Simulation summary

Task: estimate the DFT-PBE result for BaPt2S3 (space group P41212).
Answer: formation energy -0.99 eV per atom

Q: What does DFT-PBE give for Ce2LaO3 (cerium lanthanum oxide) (space group P-3m1)?
A: The formation energy is -2.83 eV per atom.